DFT results

Within DD-PBE0 on HSE06 geometries, the complex formed by As substituting for N and Fe substituting for Ga in alpha-gallium nitride (charge -1, spin 2, about C1 symmetry, nucleus: Ga with 4 N at 1.90 to 1.96 Å, 3.26 Å from the atom with the most spin) is found to have a ⁶⁹Ga quadrupole coupling constant of -14.3 MHz and a N↑ − N↓ in the atom's Voronoi cell of 0.007 electrons.